DFT results

CaHI (space group #129) / HSE06 hybrid DFT / theoretical band gap: 4.1 eV